Computed values

[r2SCAN] Zn2SrP2 (P-3m1, trigonal): exothermicity of the O2 uptake reaction = 7.83 eV per molecule, first-step gravimetric O2 capacity = 15.2 %
[r²SCAN+rVV10] BaNaAs (P-62m, hexagonal): exothermicity of the O2 uptake reaction = 7.03 eV per molecule, first-step gravimetric O2 capacity = 1.7 %
[r²SCAN+rVV10] ZnGe5As2 (P2, monoclinic) (remark: the crystal is unstable): exothermicity of the O2 uptake reaction = 5.74 eV per molecule
[r²SCAN+rVV10] As2PoTe2 (P21/c, monoclinic) (remark: the crystal is unstable): exothermicity of the O2 uptake reaction = 4.45 eV per molecule
[r²SCAN+rVV10] AuRbTe (P63/mmc, hexagonal): exothermicity of the O2 uptake reaction = 3.79 eV per molecule, first-step gravimetric O2 capacity = 3.9 %
[r2SCAN] SnEr2Sb2 (P4/nmm, tetragonal) (remark: the crystal is unstable): exothermicity of the O2 uptake reaction = 10.47 eV per molecule
[r²SCAN+rVV10] CdAs2 (Pna21) (remark: the crystal is unstable): exothermicity of the O2 uptake reaction = 4.75 eV per molecule
[r2SCAN] Zn8Hf4La (P6/mmm, hexagonal), species: O2: exothermicity of the O2 uptake reaction = 11.79 eV per molecule, first-step gravimetric O2 capacity = 0.8 %
[r²SCAN+rVV10] K4Ra2SnAs4 (P61): exothermicity of the O2 uptake reaction = 6.91 eV per molecule, first-step gravimetric O2 capacity = 6.2 %
[r²SCAN+rVV10] CsAu3Se2 (P-3m1): exothermicity of the O2 uptake reaction = 3.10 eV per molecule, first-step gravimetric O2 capacity = 2.7 %
[r²SCAN+rVV10] AuPSe4 (P42/mcm, tetragonal) (remark: the crystal is unstable): exothermicity of the O2 uptake reaction = 6.10 eV per molecule
[r²SCAN+rVV10] TlSn2IrS6 (R-3): exothermicity of the O2 uptake reaction = 4.18 eV per molecule, first-step gravimetric O2 capacity = 5.8 %